HSE06 run on Pb5CdSe3Te3 (P1), neutral Pb vacancy (next to 1 Se and 5 Te), 24-atom cell, from the pure elements (remark: doubtful: it includes the strain energy of another functional's geometry) finished: defect formation energy = 2.13 eV
HSE06 run on Zr3Mn8Ga (P3m1), neutral Zr vacancy (next to 1 Ga, 12 Mn and 3 Zr), 36-atom cell, from the pure elements (remark: doubtful: it includes the strain energy of another functional's geometry) finished: defect formation energy = -0.11 eV
r²SCAN run on cubic Ge6 Os7 Yb4 (Im-3m, #229), neutral interstitial B (B_i), 34-atom cell, from the pure elements (remark: doubtful) finished: defect formation energy = 1.00 eV
optB88-vdW run on cubic Pd1 Sn2 (Fm-3m, #225), neutral Sn vacancy defect (Vac_Sn), 24-atom cell, Pd-rich (remark: doubtful: it includes the strain energy of another functional's geometry) finished: defect formation energy = 0.19 eV
PBEsol run on monoclinic Al2 Ga6 N1 P7 (Pm, #6), neutral Al-on-P antisite (Al_P) (site 3 of 7), 32-atom cell, from the pure elements finished: defect formation energy = 3.13 eV
HSE06 run on monoclinic As1 Fe1 O4 (C2, #5), neutral As self-interstitial (As_i), 24-atom cell, from the pure elements (remark: doubtful: it includes the strain energy of another functional's geometry) finished: defect formation energy = 2.24 eV
r²SCAN+SOC run on FrGaP (Immm), neutral Ga-on-P antisite, 30-atom cell, from the pure elements finished: defect formation energy = 1.65 eV
rVV10 run on PtGeTe (Pca21), neutral Te vacancy, 24-atom cell, from the pure elements (remark: doubtful: it includes the strain energy of another functional's geometry) finished: defect formation energy = 1.56 eV